Computed values

WC predicts that MgGa5AlN2P5 (P1) (far pair) (remark: doubtful: it includes the strain energy of another functional's geometry) has an interaction energy of the pair (negative for attraction) of -1.040 eV.

SevenNet-0 (machine-learned potential) gives monoclinic Co1 Mo2 Ru3 (Cm) a volume of 14.0 Å³/atom.

As measured, In2O3 (Ia-3) has a = 10.117 Å (C-rare earth, 298 K). r2SCAN predicts that bixbyite indium sesquioxide (Ia3̄) has a lattice constant a of 10.18 Å.

LDA predicts that quaternary Heusler CrFeCoGa has a density of states within about 0.4 eV of the Fermi level of 1.175 states/eV per atom, a spin polarisation near the Fermi level of 66.16 % and a largest spin moment on one atom of 1.468 μB.

r²SCAN+D3(BJ) gives a 2D slab of monoclinic S10 Sn2 Ti2 Zr1 (C2/m) (1-layer-thick film) a formation energy of -1.12 eV/atom.

WC gives a (010) film of La6AgIn5 (about 8 Å thick ({110} on the underlying cubic axes)) a density of states within about 0.2 eV of the Fermi level of 1.299 states/eV per atom.

HSE06 gives the (10-10) surface of beta-SrCN2 (R-3m) (3.4 Å film) an ionization potential of 4.53 eV.

HSE06 predicts that a (100)-oriented orthorhombic As1 In2 P1 surface (Pmn2₁) (4.2 Å thick film) has a mean distance to the nearest neighbour of 2.527 Å, a distance between the film's outermost nuclei of 2.828 Å and a shortest distance between two atoms of 2.482 Å.

r2SCAN predicts that Pt substituting for Cu in CsCu3O2 (P-3m1) (11.1% Pt) has a lattice constant a of 5.099 Å, a lattice constant c of 5.624 Å, a mean distance from the doped site to its 2 nearest neighbours of 2.028 Å and a change in volume per atom of 0.927 %.

rev-vdW-DF2 predicts that tetragonal Pd1 Sb3 Zr2 (P4̄m2) has a density of states within about 0.4 eV of the Fermi level of 0.550 states/eV per atom.

SevenNet-0 (machine-learned potential) predicts that La3Rh2PtSn3 (P-62m) has a formation energy of -0.95 eV/atom.

HSE06 gives W substituting for Si in Cu2ZnSiS4 (Pmn21) (1 in 4) a substitution energy of 2.33 eV.

HSE06 predicts that monoclinic Al1 As2 Ga2 In1 P2 (Pm) has an energy of mixing from InGa3As2P2 and InAl3As2P2 in the Pmm2 structure of 0.537 meV/atom.

r2SCAN gives CdZn2S2Te (P3m1) a formation energy of -0.74 eV/atom.

WC gives a (010)-oriented monoclinic Bi1 Hf1 O6 Sr2 surface (P2₁/c) (8.9 Å thick film) (remark: doubtful: a missing or small moment may come from starting with too little spin, or none) a density of states within about 0.2 eV of the Fermi level of 0.217 states/eV per atom.

In the lab, undoped Ba1 Cu2 S2 (α, Pnma) shows a band gap of 2.3 eV. WC gives a lanthanum substitutional on barium in tetragonal Ba1 Cu2 S2 (I4/mmm) (1/5 substitution) (remark: doubtful) a calculated widest gap near the Fermi level of 0.229 eV.

r2SCAN gives a (001)-oriented monoclinic Co2 Fe3 Ni7 surface (C2) (6.0 Å thick film) (remark: doubtful: it includes the strain energy of another functional's geometry) a surface energy of 2.37 J/m2.

LDA gives a (001)-oriented monoclinic Ge1 Ni2 Si1 surface (P2₁/m) (5.7 Å thick film) (remark: doubtful: it includes the strain energy of another functional's geometry) a surface energy of 1.74 J/m2.

r2SCAN gives the (111) surface of Ti3Sb (Pm-3m) (9.5 Å film) a surface energy of 1.41 J/m2.

r2SCAN gives a lead substitutional on indium (10-fold site) in monoclinic In11 Sr3 (C2/m) (1/22 substitution) a substitution energy of 0.16 eV.

r2SCAN predicts that a neutral bismuth-site vacancy in tetragonal BWO (P4₂/mnm) (supercell size: 36 atoms) has a mean outward shift of the defect site's first shell of neighbours of 0.238 Å and a largest shift of a host atom of 0.381 Å.

r2SCAN predicts that hexagonal Ba1 Cu2 Si1 (P6₃/mmc) has a volume of 21.2 Å³/atom.

mBEEF predicts that a thallium substitutional on indium in tetragonal Au1 Ba2 In1 O4 (P4/mmm) (1/4 substitution) (remark: doubtful: it includes the strain energy of another functional's geometry) has a substitution energy of 2.96 eV.

r2SCAN gives Li substituting for Ta in Ba2BiTaO6 (R-3) (1 in 4) a substitution energy of 8.40 eV.